formula  case  method  remark  one third of the trace of the optical dielectric tensor
P42/nmc-phase ZrO2 with 3.12% Gd and 3.12% Ga cation substitution, compensated by vacancies on 1.56% of the O sites  stress-free, one quasi-random Zr30GdGaO63 cell  PBEsol  not checked against measurements  5.50